Simulation summary

Compound, Space group, Method, Bandwidth of hyperbolic dispersion [eV], Mean imaginary part of the interband dielectric function from 800 to 2500 nm
Yb2PdGe6, Amm2, DFT (r2SCAN), 0.00, 49